With transition-state theory on optB88-vdW//r2SCAN+rVV10, we obtain for Mo(CO)6 adsorbed on a full inhibitor layer of trimethoxy(phenyl)silane (bound by SiPh(OMe)3 → SiC8H11O2* + CH3O*; 1.1 per nm²) on bare TiN(100) surface (1.78 nm² cell, gas at 10 Pa) (remark: not checked against measurements; with estimated vibrations) a common logarithm of the fraction of sites occupied by the intact molecule at equilibrium at 250 °C, disregarding reactions of -3.6. With transition-state theory on optB88-vdW//r2SCAN+rVV10, we obtain for tricarbonyl(trimethylenemethane)ruthenium adsorbed on a full inhibitor layer of (dimethylamino)dimethyl(octyl)silane (bound by SiMe2(nOct)(NMe2) → SiC12H28N* + ½ H2; 1.3 per nm²) on bare copper(111) (1.48 nm² cell, gas at 10 Pa) (remark: not checked against measurements; with estimated vibrations) a common logarithm of the fraction of sites occupied by the intact molecule at equilibrium at 250 °C, disregarding reactions of -7.3. Calculations on tricarbonyl(trimethylenemethane)ruthenium adsorbed on a full inhibitor layer of aniline (bound by aniline → C6H6N* + H*; 1.7 per nm²), less one molecule per cell, on clean a-HfO2 surface (1.19 nm² cell, gas at 10 Pa) with transition-state theory on rev-vdW-DF2//r2SCAN+rVV10 (remark: not checked against measurements; one patch of a glass that a learned potential made; the reference layer relaxed to a lower form; with estimated vibrations) yield a common logarithm of the fraction of sites occupied by the intact molecule at equilibrium at 250 °C, disregarding reactions of -6.0. With transition-state theory on r2SCAN+rVV10, we obtain for tricarbonyl(trimethylenemethane)ruthenium adsorbed on a full inhibitor layer of butyl(dimethylamino)dimethylsilane (bound by SiMe2(nBu)(NMe2) → SiC8H20N* + ½ H2; 1.9 per nm²) on bare Ru(0001) (1.57 nm² cell, gas at 10 Pa) (remark: not checked against measurements; it binds more strongly between the inhibitors; with estimated vibrations) a common logarithm of the fraction of sites occupied by the intact molecule at equilibrium at 250 °C, disregarding reactions of -11.5. Calculations on hydridodimethylaluminium adsorbed on a full inhibitor layer of (dimethylamino)trimethylsilane (bound by SiMe3(NMe2) + H* → SiC3H9* + C2H7N; 0.7 per nm²) on SiOCH, modeled as methylated amorphous SiO2 with 2.8 Si-CH3 and 1.4 OH per nm² (1.45 nm² cell, gas at 10 Pa) with transition-state theory on rev-vdW-DF2//r2SCAN+rVV10 (remark: not checked against measurements; one patch of a glass that a learned potential made; the slab may have a lower form; with estimated vibrations) yield a common logarithm of the fraction of sites occupied by the intact molecule at equilibrium at 250 °C, disregarding reactions of -7.6. With transition-state theory on rev-vdW-DF2//r2SCAN+rVV10, we obtain for H2 adsorbed on a full inhibitor layer of diethyl sulfide (bound by Et2S → C2H5S* + C2H5*; 2.7 per nm²) on bare tungsten(110) (1.48 nm² cell, gas at 10 Pa) (remark: r2SCAN+rVV10 missed its lab check on layers' densities and losses; the reference surface relaxed to a lower form) a common logarithm of the fraction of sites occupied by the intact molecule at equilibrium at 250 °C, disregarding reactions of -6.0.